Simulation summary

ordered Mg₀.₂Zn₀.₈O (R-3m), neutral Mg vacancy defect, 40-atom simulation cell, with respect to the elemental phases by optB88-vdW (remark: doubtful: it includes the strain energy of another functional's geometry) → E_f 7.54 eV
B2 cobalt aluminide (Pm-3m), neutral Co vacancy defect, 32-atom supercell, Al-rich conditions by PBEsol → E_f 0.11 eV
ScSbSeTe₂, neutral Te-on-Sb antisite in a sheet, 35-atom simulation cell, with respect to the elemental phases by r²SCAN → E_f 1.28 eV
SnSi₅Ge₆ (P3m1), neutral interstitial O, 36-atom simulation cell, with respect to the elemental phases by PBEsol (remark: doubtful) → E_f -2.22 eV
SnSb2S2Te2 (R-3m), neutral Sb vacancy, 28-atom cell, from the pure elements by r²SCAN → E_f -0.23 eV
ordered Ta₀.₅Nb₀.₅P (Imm2), neutral Ta-on-Nb antisite, 36-atom simulation cell, with respect to the elemental phases by PBEsol (remark: doubtful) → E_f 0.18 eV
Zr₃Se₄Te₂ (P3m1), neutral interstitial F, 36-atom simulation cell, with respect to the elemental phases by LDA (remark: doubtful: it includes the strain energy of another functional's geometry) → E_f -2.76 eV
HfPtSi (Pnma), neutral Pt-on-Si antisite, 24-atom simulation cell, with respect to the elemental phases by PW91 (remark: doubtful: it includes the strain energy of another functional's geometry) → E_f 1.34 eV
Mo₃ReS₈ (Pmm2), neutral S vacancy defect (site 1 of 4), 24-atom simulation cell, with respect to the elemental phases by r2SCAN+D3(BJ)-ATM → E_f 3.27 eV
Hf3Zr2N5 (C2/m), neutral Hf-on-Zr antisite, 30-atom cell, from the pure elements by PET-MAD-S 1.6 (machine-learned potential) → E_f 0.17 eV
SnSi₅C₆ (P31m), neutral interstitial H, 36-atom simulation cell, with respect to the elemental phases by MACE-MPA-0 (machine-learned potential) → E_f 1.52 eV
ZrCr2N3 (Fmmm), neutral C interstitial, 24-atom cell, from the pure elements by PET-OMat-S (machine-learned potential) → E_f 2.36 eV